[r²SCAN+rVV10] Au2La2Sb (P4/mbm): density of states at the Fermi level with spin-orbit coupling = 0.47 per eV per atom
[r2SCAN] Au2Pt7Sr3 (R-3m): density of states at the Fermi level with spin-orbit coupling = 0.59 per eV per atom
[r2SCAN] IrMoNi2 (Pnma): density of states at the Fermi level with spin-orbit coupling = 0.73 per eV per atom
[r2SCAN] ThCo2As2 (P4/nmm): density of states at the Fermi level with spin-orbit coupling = 0.32 per eV per atom